At the DFT (PBEsol) level, tetragonal Cu<sub>2</sub>GaAlSe<sub>4</sub> (space group I-4, no. 82) (+5.4% shear strain between [110] and [001]) shows an E(ε) − E(0) of 8.034 meV per atom and a shearing stress of 2.224 GPa.

According to DFT (PBEsol), tetragonal LiCuInAlTe<sub>4</sub> (space group I-4, no. 82) (+2% uniaxial strain along [110]) has an E(ε) − E(0) of 1.708 meV per atom and a σ<sub>uniaxial</sub> (tensile > 0) of 0.924 GPa.